LDA predicts that Ga5CoU in P4/mmm, no. 123 has a largest atomic spin magnetic moment of 1.297 Bohr magnetons.